Calculated properties

crystal; symmetry; system; method; remark; result
VCoB3; #63; at the r2SCAN equilibrium geometry, lattice constants ordered c < a < b; PBEsol; -; Sharvin conductance per unit area through the (111) plane 0.609 ×10¹⁵ S/m²
body-centered tetragonal indium metal; -; -; LAK; not checked against measurements; "Sharvin conductance per unit area through the (001) plane 1.10 ×10¹⁵ S/m²; Sharvin conductance per unit area through the (100) plane 0.966 ×10¹⁵ S/m²; Sharvin conductance per unit area through the (110) plane 1.04 ×10¹⁵ S/m²; Sharvin conductance per unit area through the (101) plane 1.02 ×10¹⁵ S/m²; Sharvin conductance per unit area through the (111) plane 1.03 ×10¹⁵ S/m²; orientation-averaged ballistic conductance per unit area 1.03 ×10¹⁵ S/m²"
CaMgPb; #62; r²SCAN meta-GGA geometry, axes labelled c, a, b from longest to shortest; LAK; its Fermi surface is small, so slight doping could change this greatly; "Sharvin conductance per unit area through the (001) plane 0.0503 ×10¹⁵ S/m²; Sharvin conductance per unit area through the (100) plane 0.0363 ×10¹⁵ S/m²; Sharvin conductance per unit area through the (010) plane 0.0472 ×10¹⁵ S/m²; Sharvin conductance per unit area through the (110) plane 0.0456 ×10¹⁵ S/m²; Sharvin conductance per unit area through the (101) plane 0.0462 ×10¹⁵ S/m²; Sharvin conductance per unit area through the (011) plane 0.0470 ×10¹⁵ S/m²"
Y2Ni2Sn; #71; structure optimized with r2SCAN, axes chosen so that c > b > a; LAK; -; Sharvin conductance per unit area through the (111) plane 0.495 ×10¹⁵ S/m²
AuTe2I; #51; r2SCAN-relaxed structure, b < c < a; HSE06; "without dispersion, so weakly bound layers or chains may lie too far apart; its Fermi surface is small, so slight doping could change this greatly"; Sharvin conductance per unit area through the (111) plane 0.0207 ×10¹⁵ S/m²
Li2CdSn; #225; r2SCAN-optimized geometry; PBEsol; the lattice has imaginary phonons at 295 K in one or more functionals; "Sharvin conductance per unit area through the (001) plane 0.586 ×10¹⁵ S/m²; Sharvin conductance per unit area through the (110) plane 0.650 ×10¹⁵ S/m²; Sharvin conductance per unit area through the (111) plane 0.665 ×10¹⁵ S/m²"
B11 TiCu; -; -; r2SCAN; not checked against measurements; "Sharvin conductance per unit area through the (001) plane 0.507 ×10¹⁵ S/m²; Sharvin conductance per unit area through the (100) plane 0.730 ×10¹⁵ S/m²; Sharvin conductance per unit area through the (110) plane 0.700 ×10¹⁵ S/m²; Sharvin conductance per unit area through the (101) plane 0.704 ×10¹⁵ S/m²; Sharvin conductance per unit area through the (111) plane 0.688 ×10¹⁵ S/m²; orientation-averaged ballistic conductance per unit area 0.667 ×10¹⁵ S/m²"
YCoGa5; P4/mmm; r2SCAN structure; PBEsol; -; "Sharvin conductance per unit area through the (001) plane 0.352 ×10¹⁵ S/m²; Sharvin conductance per unit area through the (100) plane 0.487 ×10¹⁵ S/m²; Sharvin conductance per unit area through the (110) plane 0.529 ×10¹⁵ S/m²; Sharvin conductance per unit area through the (101) plane 0.474 ×10¹⁵ S/m²; Sharvin conductance per unit area through the (111) plane 0.506 ×10¹⁵ S/m²"
YIrGe2; #71; structure optimized with r2SCAN, axes chosen so that c > b > a; HSE06; -; "Sharvin conductance per unit area through the (001) plane 0.186 ×10¹⁵ S/m²; Sharvin conductance per unit area through the (100) plane 0.422 ×10¹⁵ S/m²; Sharvin conductance per unit area through the (010) plane 0.175 ×10¹⁵ S/m²; Sharvin conductance per unit area through the (110) plane 0.396 ×10¹⁵ S/m²; Sharvin conductance per unit area through the (101) plane 0.418 ×10¹⁵ S/m²; Sharvin conductance per unit area through the (011) plane 0.182 ×10¹⁵ S/m²"
SrHg2; #74; structure optimized with r2SCAN, axes chosen so that c > b > a; PBEsol; -; Sharvin conductance per unit area through the (111) plane 0.455 ×10¹⁵ S/m²
Pd2In; #62; r²SCAN meta-GGA geometry, axes labelled c, a, b from longest to shortest; r2SCAN; -; "Sharvin conductance per unit area through the (001) plane 0.673 ×10¹⁵ S/m²; Sharvin conductance per unit area through the (100) plane 0.436 ×10¹⁵ S/m²; Sharvin conductance per unit area through the (010) plane 0.607 ×10¹⁵ S/m²; Sharvin conductance per unit area through the (110) plane 0.551 ×10¹⁵ S/m²; Sharvin conductance per unit area through the (101) plane 0.500 ×10¹⁵ S/m²; Sharvin conductance per unit area through the (011) plane 0.661 ×10¹⁵ S/m²"
CaAu2Ge2; #139; r2SCAN-optimized geometry; PBEsol; -; "Sharvin conductance per unit area through the (001) plane 0.655 ×10¹⁵ S/m²; Sharvin conductance per unit area through the (100) plane 0.470 ×10¹⁵ S/m²; Sharvin conductance per unit area through the (110) plane 0.457 ×10¹⁵ S/m²; Sharvin conductance per unit area through the (101) plane 0.498 ×10¹⁵ S/m²; Sharvin conductance per unit area through the (111) plane 0.478 ×10¹⁵ S/m²"
beta1-NiZn; #123; -; TASK; not checked against measurements; "Sharvin conductance per unit area through the (001) plane 1.05 ×10¹⁵ S/m²; Sharvin conductance per unit area through the (100) plane 0.688 ×10¹⁵ S/m²; Sharvin conductance per unit area through the (110) plane 0.596 ×10¹⁵ S/m²; Sharvin conductance per unit area through the (101) plane 0.785 ×10¹⁵ S/m²; Sharvin conductance per unit area through the (111) plane 0.735 ×10¹⁵ S/m²; orientation-averaged ballistic conductance per unit area 0.769 ×10¹⁵ S/m²"
LaPd3S4; #223; r2SCAN-optimized geometry; LAK; -; "Sharvin conductance per unit area through the (001) plane 0.229 ×10¹⁵ S/m²; Sharvin conductance per unit area through the (110) plane 0.255 ×10¹⁵ S/m²; Sharvin conductance per unit area through the (111) plane 0.269 ×10¹⁵ S/m²"
beta-LiPb; Pm-3m; -; TASK; "not checked against measurements; the lattice has imaginary phonons at 295 K in one or more functionals"; "Sharvin conductance per unit area through the (001) plane 0.793 ×10¹⁵ S/m²; Sharvin conductance per unit area through the (110) plane 0.917 ×10¹⁵ S/m²; Sharvin conductance per unit area through the (111) plane 1.01 ×10¹⁵ S/m²; orientation-averaged ballistic conductance per unit area 0.909 ×10¹⁵ S/m²"
AlB2-type niobium diboride; #191; -; LAK; not checked against measurements; "Sharvin conductance per unit area through the (0001) plane 1.27 ×10¹⁵ S/m²; Sharvin conductance per unit area through the (10-10) plane 1.25 ×10¹⁵ S/m²; Sharvin conductance per unit area through the (11-20) plane 1.26 ×10¹⁵ S/m²; Sharvin conductance per unit area through the (10-11) plane 1.25 ×10¹⁵ S/m²; orientation-averaged ballistic conductance per unit area 1.26 ×10¹⁵ S/m²"